{"compound": "BaHBrCl", "space_group": "No. 6", "method": "HSE06", "calculated minimum vertical band gap [eV]": 6.340}
{"compound": "RbHS", "space_group": "Cmcm", "method": "LDA", "calculated minimum vertical band gap [eV]": 2.643}
{"compound": "Ba4Zr3O10", "space_group": "No. 139", "method": "HSE06", "calculated minimum vertical band gap [eV]": 4.903}
{"compound": "ZnAl2GeN4", "space_group": "No. 121", "method": "PBE0", "calculated minimum vertical band gap [eV]": 4.935}
{"compound": "Cd3Zn2Se4Te", "space_group": "Cm", "system": "at 2 GPa", "method": "PBEsol", "calculated minimum vertical band gap [eV]": 0.612}
{"compound": "Cd2Mg2SeTe3", "space_group": "Pmm2", "method": "r2SCAN", "calculated minimum vertical band gap [eV]": 1.765}
{"compound": "Cd2Zn3O5", "space_group": "Cm", "system": "+1.2% uniaxial strain along [100]", "method": "r2SCAN+D4+SOC", "calculated minimum vertical band gap [eV]": 0.491, "lab value": "Cd0.4Zn0.6O (alloy, wurtzite, P63mc): optical gap 2.95 eV (direct, electrodeposited polycrystalline film, optical transmission)"}
{"compound": "HfS2", "space_group": "No. 14", "method": "DD-RSH-CAM", "calculated minimum vertical band gap [eV]": 2.044}
{"compound": "In3Ga3Sb2P4", "space_group": "Cm", "method": "B3PW91", "calculated minimum vertical band gap [eV]": 1.028}
{"compound": "NaCaHgSb", "space_group": "No. 216", "method": "HSE06", "calculated minimum vertical band gap [eV]": 0.681}
{"compound": "Sr6SiGeO2", "space_group": "Imm2", "system": "at 1 GPa", "method": "mBJ", "calculated minimum vertical band gap [eV]": 0.550}
{"compound": "YAgSSe", "space_group": "No. 35", "method": "DD-r2SCANH", "calculated minimum vertical band gap [eV]": 2.113}
{"compound": "K2AcLaO4", "space_group": "No. 10", "method": "DD-r2SCANH", "calculated minimum vertical band gap [eV]": 6.320}
{"compound": "Ag2InBS4", "space_group": "I-4", "method": "QSGW", "calculated minimum vertical band gap [eV]": 2.889}
{"compound": "InCl2Br", "space_group": "No. 12", "method": "HISS", "calculated minimum vertical band gap [eV]": 5.150}
{"compound": "GaAl2As3", "space_group": "No. 157", "method": "HSE06", "calculated minimum vertical band gap [eV]": 1.929}